Calculated properties

| compound | case | theory | remark | Arrhenius activation energy for molecular desorption (400 °C) [eV] | log10 of the rate coefficient for molecular desorption in s⁻¹ at 250 °C | log10 of the rate coefficient for molecular desorption in s⁻¹ at 400 °C | log10 of the rate coefficient for molecular desorption in s⁻¹ at 550 °C |
|---|---|---|---|---|---|---|---|
| amorphous SiO2 surface with an OH density of 4.1 nm⁻² | MoO2Cl2 adsorbed on a full inhibitor layer of trimethoxy(propyl)silane (bound by Si(nPr)(OMe)3 + H* → SiC5H13O2* + CH4O; 2.8 per nm²), less one molecule per cell,, 1.45 nm² supercell | transition-state theory on ωB97M-V//r2SCAN+rVV10 | not checked against measurements; one patch of a glass that a learned potential made; the slab has a lower form; with estimated vibrations | 0.85 | 9.3 | 11.2 | 12.3 |